{"compound": "cubic Al1 Fe2 Mo1(110) slab", "space_group": "No. 225", "system": "thickness t = 8.2 Å", "method": "EAM (force field)", "remark": "not the ground state", "surface energy [J/m²]": 1.6}
{"compound": "Mg3AuZn2", "space_group": "P4/mmm", "method": "PBEsol", "density of states within about 0.4 eV of the Fermi level [states/eV per atom]": 0.292}
{"compound": "Sc4SnBiN2", "space_group": "P-6m2", "method": "PET-OMat-S (machine-learned potential)", "shear modulus (Hill average) [GPa]": 56.38, "Young's modulus (Hill average) [GPa]": 142.7, "elastic constant C11 [GPa]": 195.2, "elastic constant C12 [GPa]": 73.26, "elastic constant C13 [GPa]": 54.26, "elastic constant C33 [GPa]": 165.1}
{"compound": "monoclinic Pb4 S1 Sn1 Te4", "space_group": "No. 8", "method": "PET-OMAD-S (machine-learned potential)", "lowest optical phonon at the zone centre (negative if imaginary) [cm⁻¹]": 24.57}
{"compound": "monoclinic Ba2 H3 N3 Sr4", "space_group": "No. 12", "method": "r2SCAN", "bulk modulus [GPa]": 38}
{"compound": "trigonal As1 Ba1 Tl1", "space_group": "No. 156", "method": "r2SCAN", "hole mass (harmonic mean over directions) [m_e]": 0.320}
{"compound": "tetragonal Co1 Ta2 Ti2", "space_group": "No. 139", "system": "neutral Ti-on-Co antisite, 25-atom supercell", "method": "PBEsol+DMFT", "largest lasting moment of a d shell in the paramagnet [μB]": 0.275, "largest instantaneous moment of a d shell [μB]": 1.677}
{"compound": "antiperovskite Rb3AuO", "space_group": "Pm-3m", "method": "HISS+SOC", "calculated widest gap near the Fermi level [eV]": 1.392, "calculated gap between filled and empty levels [eV]": 1.392}
{"compound": "FeCo2Ga", "space_group": "Fm-3m", "system": "(110) surface, 6.0 Å film", "method": "HSE06", "density of states within about 0.2 eV of the Fermi level [states/eV per atom]": 0.245, "spin polarisation near the Fermi level [%]": -1.72, "largest spin moment on one atom [μB]": 3.301}
{"compound": "rhombohedral Se2 Zr1", "space_group": "No. 166", "system": "isolated sheet, layer count 1", "method": "r2SCAN+D3(BJ)-ATM", "hole mass (harmonic mean over directions) [m_e]": 0.201}
{"compound": "C38-type MnAlGe", "system": "Co substituting for Al, site fraction 1/8", "method": "LDA", "density of states within about 0.4 eV of the Fermi level [states/eV per atom]": 0.492, "spin polarisation near the Fermi level [%]": -2.95, "net spin moment of the cell [μB]": 19.15, "largest spin moment on one atom [μB]": 2.408}
{"compound": "CoNiSi", "space_group": "Pnma", "method": "PBEsol+SOC", "density of states within about 0.4 eV of the Fermi level [states/eV per atom]": 0.792}
{"compound": "tetragonal Al1 Fe5 Mn2(100) slab", "space_group": "No. 139", "system": "thickness t = 7.7 Å", "method": "PBEsol", "density of states within about 0.2 eV of the Fermi level [states/eV per atom]": 1.298, "spin polarisation near the Fermi level [%]": 11.02, "largest spin moment on one atom [μB]": 2.390}
{"compound": "tetragonal Se1 Si1 Y2(101) slab", "space_group": "No. 141", "system": "thickness t = 10.3 Å", "method": "LDA", "density of states within about 0.2 eV of the Fermi level [states/eV per atom]": 0.198}
{"compound": "orthorhombic Nb1 Rh1(100) slab", "space_group": "No. 51", "system": "thickness t = 20.4 Å", "method": "PBEsol", "work function [eV]": 4.3}
{"compound": "rhombohedral Al1 Ba2 Pt1(11-20) slab", "space_group": "No. 160", "system": "thickness t = 8.9 Å", "method": "HSEsol", "remark": "doubtful: it includes the strain energy of another functional's geometry", "surface energy [J/m²]": 0.5}
{"compound": "rhombohedral Br3 Cs1 Pb1", "space_group": "No. 167", "system": "Ga substituting for Pb, site fraction 1/6", "method": "SOGGA11", "remark": "doubtful", "substitution energy [eV]": 2.0}
{"compound": "Al4Hf2ZrC6", "space_group": "R3m", "system": "Sn substituting for Al (site 3 of 4), 1 in 16", "method": "rev-vdW-DF2", "density of states within about 0.4 eV of the Fermi level [states/eV per atom]": 0.123}
{"compound": "monoclinic I2 Pd1 Te1", "space_group": "No. 11", "system": "isolated sheet, layer count 1", "method": "TM", "calculated band gap [eV]": 0.5}
{"compound": "tetragonal Au4 Pt1 Y5(110) slab", "space_group": "No. 123", "system": "thickness t = 10.0 Å", "method": "LDA", "remark": "doubtful: it includes the strain energy of another functional's geometry", "surface energy [J/m²]": 1.4}
{"compound": "CuAg2Sn3Sb3", "space_group": "R3", "method": "rVV10", "remark": "doubtful: it relaxed to a cell whose proportions differ from the given one's by over 8%", "formation energy [eV per atom]": 0.1}
{"compound": "trigonal Al5 N6 Sc1", "space_group": "No. 156", "system": "Ge substituting for Al (site 1 of 5), site fraction 1/20", "method": "r2SCAN+D3(BJ)", "remark": "doubtful: it includes the strain energy of another functional's geometry", "substitution energy [eV]": 4.2}
{"compound": "tetragonal Al8 In1", "space_group": "No. 139", "method": "HSE06", "density of states within about 0.2 eV of the Fermi level [states/eV per atom]": 0.381}
{"compound": "In3 Ir2 Sc3", "system": "(10-10) thin film, approximately 13 Å thick, indexed in the ordered unit cell, with Y on the outermost Sc sites", "method": "HSE06", "work function [eV]": 3.1}
{"compound": "Ca3ScNSb2", "space_group": "Immm", "method": "GAM", "density of states within about 0.4 eV of the Fermi level [states/eV per atom]": 0.123}
{"compound": "rhombohedral C3 Mo1 N1 Ti3", "space_group": "No. 160", "system": "F substituting for C (site 1 of 3), site fraction 1/12", "method": "HSE06", "density of states within about 0.4 eV of the Fermi level [states/eV per atom]": 0.264}
{"compound": "tetragonal Co4 Sc5 Sn1", "space_group": "No. 123", "method": "PBEsol", "remark": "doubtful", "spin polarisation near the Fermi level [%]": 6.92, "largest spin moment on one atom [μB]": 0.360}
{"compound": "tetragonal ordered In0.8Al0.2P0.2As0.8(100) slab", "space_group": "No. 119", "system": "thickness t = 8.4 Å", "method": "HSE06", "mean distance to the nearest neighbour [Å]": 2.545, "distance between the film's outermost nuclei [Å]": 6.942, "shortest distance between two atoms [Å]": 2.431}
{"compound": "Al1 Mn2 Mo1", "system": "(110) thin film, thickness of about 8 Å, with substitution of the outermost Al by Sn", "method": "r2SCAN", "remark": "doubtful", "calculated band gap [eV]": 0.0}
{"compound": "monoclinic ordered Ge1.5Si1.5N4", "space_group": "No. 9", "system": "neutral Ge-site vacancy (site 1 of 3), 28-atom supercell", "method": "LAK", "net spin moment of the cell [μB]": 2, "largest spin moment on one atom [μB]": 0.720}
{"compound": "monoclinic In1 Na1 P1", "space_group": "No. 12", "system": "Pb substituting for P, site fraction 1/12", "method": "HSE06", "substitution energy [eV]": 1.7}
{"compound": "orthorhombic Pd3 Te2(110) slab", "space_group": "No. 63", "system": "thickness t = 3.7 Å", "method": "HSE06", "calculated band gap [eV]": 0.0}